r2SCAN run on orthorhombic Ga₅PtTi₆ in Immm, No. 71 finished: main component V_zz of the EFG tensor at Pt = -24.5 ×10²¹ V/m², EFG asymmetry parameter η at the Pt site = 0.17
r2SCAN+rVV10 with HSE06 band edges run on Pbam Bi2Al4O9(100) on I4/mmm Bi2O2Se(103) (remark: this method missed its lab check) finished: ΔE_c (Bi₂Al₄O₉ relative to Bi₂O₂Se) = 1.95 eV